Crystal, Symmetry, System, Method, Remark, Result
Mo self-diffusion along the coincidence interface of Mo(110) with N-terminated WC-type TaN(0001), -, "matched at 15:14 surface cells, rotated by 0.4°, TaN strained by 1.4% and -0.7%", DFT (PBEsol), the same calculation in r2SCAN missed its lab check; an idealized interface, activation energy including any defect formation (along [-111]) 4.25 eV; activation energy including any defect formation (along [1-12]) 3.65 eV
SiGe (F-43m) with B on 3.12% of the Ge sites (7.3×10²⁰ cm⁻³), -, "ordered alloy, periodic array of neutral dopants, at the undoped r2SCAN lattice", r2SCAN meta-GGA, not checked against measurements, mean linear lattice strain if the cell were freed -0.523 %; linear lattice strain per dopant density -7.14 Å³; calculated change in the band gap from the dopants' lattice strain alone -0.024 eV
"dissociative electron ionisation of isolated Al(SiH3)2 (products: Al(SiH3), SiH3⁺, 2 e⁻)", -, -, r2SCAN-D4//ωB97X-D3(BJ), not checked against measurements, thermochemical threshold energy at 0 K 10.21 eV
monolayer phosphorene (free-standing) containing F_P, -, -, rev-vdW-DF2, -, most stable charge with Fermi level in mid gap 0.00 e
(2×1)-reconstructed Si0.5Ge0.5(100) with each dimer atom capped by one H, -, "reaction Si-H* + SiH4 → Si-SiH3* + H2, 1.22 nm² cell", r2SCAN+rVV10, one random arrangement of the alloy; other bonds change too, "H-H distance at the transition state (a bond that the reaction forms) 0.80 Å; Si-Si distance at the transition state (a bond that the reaction forms) 3.80 Å; Si-H distance at the transition state (a bond that the reaction breaks, shorter of two) 2.06 Å; Si-H distance at the transition state (a bond that the reaction breaks, longer of two) 2.34 Å; lower bound on the transition state's imaginary frequency 330 cm-1"
β-Ga2O3 (C2/m) with Ta on 8.33% of the Ga sites (3.2×10²¹ cm⁻³), -, "periodic array of neutral dopants, site beside 6 O, at the undoped r2SCAN lattice, no spin-orbit coupling", LAK on r2SCAN geometries, "not checked against measurements; dopant states pin the Fermi level, so the carrier count is an estimate", "band velocity relative to the undoped band's (corrected for the array's band folding, conduction band, at the level that 0.5 electrons per dopant would reach) 0.95; spectral weight kept by the unfolded band (conduction band, at the level that 0.5 electrons per dopant would reach) 89 %; share of the band on Ta (conduction band, at the level that 0.5 electrons per dopant would reach) 6.2 %; share of the band on the replaced atom before doping (conduction band, at the level that 0.5 electrons per dopant would reach) 4.2 %"
reaction Mo((CH3)3CN)2(N(CH3)2)2* → Mo((CH3)3CN)2(CH3NCH2)(N(CH3)2)* + H* on Mo(110) precovered with 9.1 H per nm², -, 1.75 nm² cell, RPBE//rev-vdW-DF2, "the reactant is unbound in this method, so this means little", activation barrier from the adsorbed reactant 0.46 eV
Si3N4/GaN stack with interfaces on the polar GaN faces, -, N atom (bonded to 3 Si at 1.64 to 1.80 Å; 2.9 Å from the defect's centre; 4.3 Å into the amorphous Si3N4 from the interface at the Ga face (0001) of GaN) at an N vacancy (charge +1; 5.1 Å into the amorphous Si3N4 from the interface at the Ga face (0001) of GaN) in a stack, r2SCAN ΔSCF on HSE06 geometries, atoms' shifts narrowly missed their lab check; one small model of the interface; includes a wider rearrangement of the stack; atoms move off their sites; includes this model's interface dipole; not converged with the cell's size, core-level N 1s binding-energy shift (relative to the mean line inside the GaN without the defect) 0.78 eV
interstitial O in a stack of amorphous HfO2 between TiN(111) electrodes with 5.2 more O per nm², -, "1.3 Å from the electrode's outer plane at interface 2, 8.6×10¹³ per cm²", HSE06 hybrid DFT, one site in one model; the defect moves or rebonds away from this site; includes a wider rearrangement of the stack; run without spin; not checked against measurements, formation energy at the electrode's Fermi level (against O2 molecules) -6.73 eV
C adsorbed on Pd(111), -, "1.7 C atoms/nm², most stable site", BEEF-vdW on rescaled rev-vdW-DF2 geometries, the same calculation in rev-vdW-DF2 missed its lab check on pure metals, "adsorption energy (C taken from gaseous CH4 minus 2 H2, negative if exothermic) 2.00 eV"
a-In–Ga–Zn–O with cation ratio In:Ga:Zn = 3:1:2, -, "Zn atom (bonded to 4 O at 1.93 to 2.12 Å), defect-free, quenched sample 5", LAK on r2SCAN geometries, such values missed their lab check; a learned potential made the glass, quadrupole coupling C_Q of ⁶⁷Zn -22.2 MHz
a-InGaZnO4 cooled at a rate of 3 × 10¹² K/s, -, "O atom (neighbours Zn at 1.95 Å (which has 4 O), Ga at 1.97 Å (4 O), Zn at 2.02 Å (4 O), Zn at 2.18 Å (5 O)), defect-free, quenched sample 2, 1 eV broadening, energy scale calibrated to ZnO's measured peak", r2SCAN with a full core hole, not checked against measurements; a learned potential made the glass, peak cross-section of the O K-edge absorption (1st of 3 peaks) 1.15 Mb; peak cross-section of the O K-edge absorption (2nd of 3 peaks) 1.09 Mb; peak cross-section of the O K-edge absorption (3rd of 3 peaks) 0.34 Mb
HI adsorbed on Ni/Si-terminated NiSi(111), -, -, rev-vdW-DF2, "some starts fell apart, so it may be short-lived", I-H bond length within the adsorbate 1.65 Å
the reaction ScBr3* + AlH2* → AlH2Br* + ScBr2* on Al/Sc-terminated Al3Sc(111), -, -, harmonic transition-state theory on r2SCAN+rVV10//rev-vdW-DF2, the same calculation in rev-vdW-DF2 missed its lab check on barriers, "log10 of the forward rate constant in s⁻¹ (200 °C, per site at unit coverages) -3.3; log10 of the forward rate constant in s⁻¹ (300 °C, per site at unit coverages) -0.5; log10 of the forward rate constant in s⁻¹ (400 °C, per site at unit coverages) 1.4; log10 of the backward rate constant in s⁻¹ (300 °C, per site at unit coverages) 8.6"
ScCu2Si2, I4/mmm, -, r2SCAN + Boltzmann transport, this method missed its lab check, "electron mean free path at 295 K, as ρλ over the phonon-limited resistivity (along a) 19.7 nm; electron mean free path at 295 K, as ρλ over the phonon-limited resistivity (along c) 17.7 nm; current-weighted electron mean free path at 295 K (along a) 20.9 nm; current-weighted electron mean free path at 295 K (along c) 17.9 nm"
amorphous SiO2 of low density, -, "one HCl molecule, at one cell's lowest site, centred 3.29 Å from the nearest atom of the undisturbed glass, closest contact H to O 2.01 Å", PBE0-D3(BJ) on r2SCAN+rVV10 geometries, not checked against measurements; the glass is a bond-switching model, "solution energy (from the free gas, negative if bound) -0.41 eV"
O interstitial in 5:1:3 (In:Ga:Zn) amorphous In-Ga-Zn oxide, -, "at a site where it rests at charge 0 as a peroxide ion, with O bonded to Zn at 1.97 Å, In at 2.35 Å, and O bonded to In at 2.11 Å, In at 2.16 Å, Fermi level at the conduction band minimum, against ½O2", r2SCAN meta-GGA, "a learned potential made the glass; not checked against measurements, and a related check on crystals missed; one site in one model", formation energy (charge 0) 1.05 eV; formation energy (charge -2) 0.04 eV
reaction Ta((CH3)3CN)(N(CH3)2)2(NH)* → Ta((CH3)3CN)(HN(CH3)2)(N(CH3)2)N* on N-terminated ε-TaN(10-11), -, -, harmonic transition-state theory on rev-vdW-DF2, this method missed its lab check on barriers, log10 of the forward rate constant in s⁻¹ (200 °C) 2.9; log10 of the forward rate constant in s⁻¹ (300 °C) 4.7; log10 of the forward rate constant in s⁻¹ (400 °C) 6.0; log10 of the backward rate constant in s⁻¹ (300 °C) 4.7
bare TiN(100), -, "C atom (in C6H18N3Sn; bonded to 3 H and N; one of 6 alike) of reacted Sn(NMe2)4 (split into C6H18N3Sn (on Ti) and C2H6N (on Ti)), coverage 0.86 per nm²", r2SCAN ΔSCF on r2SCAN+rVV10 geometries, "its lab check passed, but had no case like this; other products may be lower; the hole is probably overscreened in this small cell", "core-level C 1s binding energy (from the Fermi level, calibrated to one measured line) 286.21 eV"
monoclinic HfO2, P21/c, "interstitial B, net spin 1 μB at charge -2 and 0 μB at charge -3, in a metastable form at charge -2", DD-r2SCAN, one charge is never the lowest (negative U), mass-weighted displacement ΔQ between the charge states (-2/-3) 2.77 amu^½ Å; largest displacement of an atom between the charge states (-2/-3) 0.22 Å
Zr4Al3, P6/mmm, "(0001) top surface, current in that plane and perpendicular to [11-20], single crystal with fully diffuse surfaces", r2SCAN + a Boltzmann size-effect model, not checked against measurements; its bulk resistivity comes from a calculation that missed its lab check, thin-film resistivity at 295 K (5 nm thick) 41.0 μΩ cm; thin-film resistivity at 295 K (10 nm thick) 35.6 μΩ cm; thin-film resistivity at 295 K (20 nm thick) 32.7 μΩ cm
the reaction AlH(CH3)Br* → Al(CH3)Br* + H* on Al-terminated Al3Ta(110), -, -, RPBE//rev-vdW-DF2, this method puts whole depositions too far uphill, reaction energy (each species adsorbed separately) 0.61 eV
nickel monoaluminide (NiAl), Pm-3m, "freestanding 1.82 nm (110) film, 9 atomic layers, with 8.6 F atoms/nm² adsorbed in an ordered layer on the top face", r2SCAN meta-GGA, -, height of F above the film's highest atom 1.26 Å; shortest distance from adsorbed F to Al 1.90 Å
oxidative addition reaction RuCl2(CO)2 + NH3 → RuH(NH2)Cl2(CO)2 in the gas phase, -, -, ωB97X-D3(BJ), -, "activation entropy at 298 K and 1 bar (from separated reactants, singlet path) -156.0 J/(mol K); zero-point contribution to the activation enthalpy (from separated reactants, singlet path) -0.2 kJ/mol"
stack of nitrided GeO2 on Ge(001), -, interface 1, TASK, one small model of the interface; the same calculation in HSE06 missed its lab check, valence band offset (VBM of Ge less that of amorphous GeO2) 3.10 eV; conduction band offset (CBM of amorphous GeO2 less that of Ge) 1.41 eV
adsorbed Mo(CO)6 on β-Si3N4(0001) with surface densities of 6.0 nm⁻² OH and 6.0 nm⁻² NH, -, "coverage 0.67 per nm², intact", CCSD(T)-corrected RPA+rSE//r2SCAN+rVV10, "not checked against measurements; the cluster correction is less sure than usual; the surface is metastable, as it has a lower form", adsorption energy (negative if bound) -0.60 eV
bare Ru(0001) slab, -, "Cl atom (in BCl2; bonded to B, and to Ru of the surface; one of 2 alike) of the adsorbed product of the step BCl3 → BCl2* + Cl*, coverage 0.99 per nm²", RPBE ΔSCF on r2SCAN+rVV10 geometries, "its lab check passed, but had no case like this; the product may have lower forms", "core-level Cl 2p3/2 binding energy (from the Fermi level, calibrated to one measured line) 199.15 eV"
bare RuAl(110), -, "Si atom (in SiH2; bonded to 2 H, and to 2 Ru of the surface) of reacted SiH4 (split into SiH2 (on Ru) and 2 × H (on Ru)), coverage 1.00 per nm²", r2SCAN ΔSCF on r2SCAN+rVV10 geometries, "its lab check passed, but had no case like this; other products may be lower", "core-level Si 2p3/2 binding energy (from the Fermi level, calibrated to one measured line) 98.72 eV"
indium monophosphide (InP), F-43m, "As_In at the (111) CTB, a rotation twin, charge 0", r2SCAN (VASP), not checked against measurements, "segregation energy (on the site nearest the fault plane, negative if bound) -0.017 eV; segregation energy (on the lowest site near the fault, negative if bound) -0.054 eV; change in the fault energy per 1% of sites (of the In sites, estimated for a dilute random solution) -0.8 mJ/m²"
the Σ17 (223)[1-10] symmetric tilt grain boundary in bcc Ta, -, -, r2SCAN meta-GGA, may depend on the cell's size, shortest Ta-Ta distance 2.56 Å
heavily fluorine-doped β-Ga2O3 (C2/m) with dopants occupying 5.56% of the oxygen sites (3.2×10²¹ atoms/cm³), -, "periodic array of neutral dopants, site beside 3 Ga (1 of them tetrahedral), at the undoped r2SCAN lattice, site symmetry m, no spin-orbit coupling", LAK on r2SCAN geometries, "not checked against measurements; another form is close in energy, and other methods may prefer it", Fermi level above the conduction band edge (undoped host with as many electrons in rigid bands) 1.880 eV; density of states at the Fermi level (undoped host with as many electrons in rigid bands) 3.6e+21 per eV per cm³
amorphous In-Ga oxide (In:Ga = 2:1), -, "Ga atom (bonded to 4 O; 2.62 Å from the defect) at interstitial H (charge +1; as a hydroxyl; nearest metals In at 2.5 Å, In at 2.6 Å, Ga at 2.6 Å, In at 2.6 Å and In at 2.7 Å)", LAK on r2SCAN geometries, such values missed their lab check; a learned potential made the glass, quadrupole coupling C_Q of ⁷¹Ga 37.4 MHz